{"compound": "alpha-alumina", "space_group": "R-3c", "system": "Na substitutional on Al (NaAl), charge 0, spin 1, about C1 symmetry, nucleus: Al with 6 O at 1.78 to 2.03 Å, 1.96 Å from the atom with the most spin, mean of 2 alike", "method": "PBEsol on HSE06 geometries", "²⁷Al quadrupolar coupling constant [MHz]": 4.43, "∫(ρ↑ − ρ↓) dV over the atom's Voronoi cell [electrons]": -0.005}
{"compound": "aluminum nitride (AlN)", "system": "C–Ca defect pair (CN–CaAl), charge -1, spin 1/2, about C3v symmetry, nucleus: Al with 4 N at 1.90 to 1.93 Å, 2.67 Å from the atom with the most spin", "method": "r2SCAN on HSE06 geometries", "²⁷Al quadrupolar coupling constant [MHz]": 4.04, "∫(ρ↑ − ρ↓) dV over the atom's Voronoi cell [electrons]": 0.010}